Simulation summary

r2SCAN+rVV10 run on Fe₃Si(100) grown on PdP₂O₆(210) finished: shortest distance across = 1.95 Å, interface dipole = -3.71 eV
r2SCAN+rVV10 run on P6/mmm YB2(11-20) on Fd-3m ZnFe2O4(100) finished: shortest distance across = 1.41 Å, interface dipole = -2.84 eV
r2SCAN+rVV10 run on YPt₃(100) grown on SrBi₂Ta₂O₉(100) finished: shortest distance across = 2.27 Å, interface dipole = -1.80 eV
r2SCAN+rVV10 run on HfRu(110) grown on GaAs(110) finished: shortest distance across = 2.48 Å, interface dipole = 0.06 eV
r2SCAN+rVV10 run on LiGa(100) grown on PbBr₂(100) finished: shortest distance across = 2.46 Å, interface dipole = -1.04 eV
r2SCAN+rVV10 run on TiGe₂(111) grown on SnSe(111) (Cmcm) finished: shortest distance across = 2.53 Å, interface dipole = 0.24 eV
r2SCAN+rVV10 run on BaNbO₃(110) grown on SrY₂O₄(001) finished: shortest distance across = 2.05 Å, interface dipole = 0.82 eV
r2SCAN+rVV10 run on NiAl(110) grown on Ge₄As₂Te₇(0001) finished: shortest distance across = 2.56 Å, interface dipole = 0.51 eV